{"formula": "intermetallic TaNbSn(110)", "sg": "I4mm", "case": "12.4 Å film", "xc": "TASK", "E_vac − EF [eV]": 3.9}
{"formula": "Eu2PBr(10-10)", "sg": "R-3m", "case": "3.6 Å film", "xc": "HSE06", "E_vac − EF [eV]": 3.5}
{"formula": "In4Bi", "sg": "C2/m", "case": "(010) surface, 9.4 Å film", "xc": "HSE06", "E_vac − EF [eV]": 3.9}
{"formula": "CaIrGa3", "sg": "I4mm", "case": "(100) surface, 8.4 Å film", "xc": "HSE06", "E_vac − EF [eV]": 3.6}
{"formula": "titanium cobalt silicide TiCo2Si", "case": "(110) surface slab, about 8 Å thick, with Fe for the outermost Co", "xc": "PBEsol", "E_vac − EF [eV]": 4.4}
{"formula": "nickel germanide Ni3Ge", "sg": "I4/mmm", "case": "(100) surface plane, 5.4 Å film", "xc": "PBEsol", "E_vac − EF [eV]": 4.9}
{"formula": "TaCo2B4", "sg": "Immm", "case": "(001) surface, 12.4 Å film", "xc": "BEEF-vdW", "E_vac − EF [eV]": 5.2}
{"formula": "gold nickel antimonide AuNiSb", "sg": "F-43m", "case": "(110) surface plane, 8.5 Å film", "xc": "HSE06", "E_vac − EF [eV]": 4.8}
{"formula": "strontium iron cobalt silicide SrFeCoSi2", "sg": "I-4m2", "case": "(100) surface plane, 5.9 Å film", "xc": "PBEsol", "E_vac − EF [eV]": 3.8}
{"formula": "La3NTeSe(110)", "sg": "P21/m", "case": "7.6 Å film", "xc": "HSE06", "E_vac − EF [eV]": 2.5}
{"formula": "intermetallic TiNiAl6(010)", "sg": "C2/m", "case": "7.8 Å film", "xc": "LDA", "E_vac − EF [eV]": 4.2}
{"formula": "LaRu2Si2N(100)", "sg": "I4/mmm", "case": "8.1 Å film", "xc": "SCAN+rVV10", "E_vac − EF [eV]": 4.4}